DFT results

Cu2O (space group Pn-3m), Pd on Cu's site / DD-RSH-CAM (remark: this charge state isn't settled) / d_NN(Pd–O) at q = 0: 2.02 angstrom / displacement of Pd from the lattice site in charge state 0: 0.00 angstrom / d_NN(Pd–O) at q = -1: 2.04 angstrom / displacement of Pd from the lattice site in charge state -1: 0.01 angstrom
A-type La2O3, Pd incorporated on the La sublattice / HSE / d_NN(Pd–O) at q = +3: 1.90 angstrom / displacement of Pd from the lattice site in charge state +3: 1.03 angstrom / d_NN(Pd–O) at q = +2: 1.96 angstrom / displacement of Pd from the lattice site in charge state +2: 0.85 angstrom / d_NN(Pd–O) at q = +1: 2.08 angstrom / displacement of Pd from the lattice site in charge state +1: 0.30 angstrom
monoclinic Ga2O3, Pd incorporated on the Ga sublattice, 4i lattice site, nearest-neighbour shell of 6 O atoms, mean separation 2.00 Å / r²SCAN (remark: this charge state isn't settled) / d_NN(Pd–O) at q = +1: 1.99 angstrom / displacement of Pd from the lattice site in charge state +1: 0.08 angstrom / d_NN(Pd–O) at q = 0: 2.00 angstrom / displacement of Pd from the lattice site in charge state 0: 0.06 angstrom / d_NN(Pd–O) at q = -1: 2.13 angstrom / displacement of Pd from the lattice site in charge state -1: 0.03 angstrom
rutile SnO2, Pd incorporated on the Sn sublattice / DD-RSH-CAM / d_NN(Pd–O) at q = -1: 2.03 angstrom / displacement of Pd from the lattice site in charge state -1: 0.00 angstrom / d_NN(Pd–O) at q = -2: 2.18 angstrom / displacement of Pd from the lattice site in charge state -2: 0.00 angstrom
o-HfO2 (space group Pca21, No. 29), Pd interstitial / DD-RSH-CAM / d_NN(Pd–O) at q = +4: 1.92 angstrom / d_NN(Pd–O) at q = +2: 1.93 angstrom / d_NN(Pd–O) at q = +1: 2.03 angstrom / d_NN(Pd–O) at q = 0: 2.16 angstrom / d_NN(Pd–O) at q = -2: 2.30 angstrom / d_NN(Pd–O) at q = -3: 2.31 angstrom
ZrO2 (space group P42/nmc), interstitial Pd / r²SCAN / d_NN(Pd–O) at q = 0: 2.22 angstrom
rocksalt MgO, Pd incorporated on the Mg sublattice / DD-RSH-CAM / d_NN(Pd–O) at q = -1: 2.24 angstrom / displacement of Pd from the lattice site in charge state -1: 0.00 angstrom / d_NN(Pd–O) at q = -2: 2.25 angstrom / displacement of Pd from the lattice site in charge state -2: 0.23 angstrom
bixbyite In2O3 (space group Ia-3), Pd on In's site, on the 8a site with 6 O neighbours at a mean 2.18 Å / HSE / d_NN(Pd–O) at q = +1: 2.02 angstrom / displacement of Pd from the lattice site in charge state +1: 0.00 angstrom / d_NN(Pd–O) at q = 0: 2.06 angstrom / displacement of Pd from the lattice site in charge state 0: 0.00 angstrom